At the the study of adsorption in HSE06+D4 (starting from r2SCAN+rVV10's structures) level, the (2 0 -1) surface of Ta2NbTe6 [No. 12] shows a H adsorption energy (HSE06+D4) of 0.25 eV.
At the the study of adsorption in HSE06+D4 (starting from r2SCAN's structures) level, the (100) surface of Pb2Ti3O8 [C2/m] shows a H adsorption energy (HSE06+D4) of 0.36 eV.